{"compound": "Bi2NiO6Zr", "space_group": "P21/c, No. 14", "method": "r2SCAN+U", "C46 [GPa]": 4.1}
{"compound": "ErPrRb2Te4", "space_group": "P2/m, No. 10", "method": "r2SCAN+rVV10 shifted to the HSE06 gap", "refractive index along c* at a wavelength of 589 nm": 2.60, "refractive index n_b at 589 nm": 2.92, "a-axis refractive index at 589 nm": 2.92}
{"compound": "MnNiSe4", "space_group": "P2/m, No. 10", "method": "r2SCAN+rVV10", "nickel site moment [Bohr magnetons]": 0.25, "manganese site moment [Bohr magnetons]": 3.26}
{"compound": "CDyRu2Si", "space_group": "Cmcm, No. 63", "method": "r2SCAN meta-GGA", "remark": "metallic, and in good metals electrons carry most of the heat", "B/G": 2.35, "longitudinal sound velocity v_L [km s⁻¹]": 5.86, "transverse acoustic velocity [km s⁻¹]": 3.05, "average speed of sound [km s⁻¹]": 3.42, "θ_Debye [K]": 413, "κ_L,min [W/(m K)]": 1.1}
{"compound": "Ga3Mg2Mo", "space_group": "Cmcm, No. 63", "method": "r2SCAN meta-GGA", "plasma frequency [eV]": 3.79, "r.m.s. Fermi speed [×10⁵ m/s]": 6.72, "λ × ρ_0 [×10⁻¹⁶ Ω m²]": 24.4, "ω_p,min [eV]": 3.41, "maximum Drude plasma frequency [eV]": 4.32, "ρλ along the most favorable axis [×10⁻¹⁶ Ω m²]": 18.5}
{"compound": "La3RhPd", "space_group": "P21/c", "method": "r2SCAN meta-GGA", "DOS at E_F [per eV per atom]": 0.84}
{"compound": "Fe3Ir", "space_group": "P2/m", "method": "r2SCAN meta-GGA", "wavelength of the dip in R(λ) [nm]": 410, "reflectivity at the dip wavelength [%]": 51}
{"compound": "SiSrZn", "space_group": "P63/mmc, No. 194", "method": "r2SCAN meta-GGA", "unscreened Drude plasma energy [eV]": 1.77, "lowest principal unscreened plasma frequency [eV]": 0.95, "lowest bulk plasmon energy [eV]": 12.08, "solar absorptance α_s (opaque) [%]": 56, "daylight transmittance of a 10 nm film [%]": 26, "width of the photon-energy range with hyperbolic dispersion [eV]": 0.00}
{"compound": "CdNpO6Rb2", "space_group": "Fm-3m, No. 225", "method": "HSE06 hybrid DFT", "computed bandgap E_g for a single spin orientation [eV]": 2.92}
{"compound": "CCoSr", "space_group": "P21/c, No. 14", "method": "r2SCAN meta-GGA", "average volume per atom [A^3/atom]": 16.0}
{"compound": "Ba3Bi2MgO9", "space_group": "P-3m1, No. 164", "method": "r2SCAN meta-GGA", "number of electrons in occupied 5p states per Ba atom": 5.9, "normalized first moment of the occupied Ba 5p projected density of states about E_F [eV]": -10.44, "number of electrons in occupied 6s states per Bi atom": 0.9, "normalized first moment of the occupied Bi 6s projected density of states about E_F [eV]": -8.65, "number of electrons in occupied 6p states per Bi atom": 1.1, "normalized first moment of the occupied Bi 6p projected density of states about E_F [eV]": -3.89}
{"compound": "ZnAl2I8", "space_group": "C2/m", "method": "r2SCAN+rVV10", "shortest Al–I bond length [Å]": 2.50, "shortest Zn–I bond length [Å]": 2.81}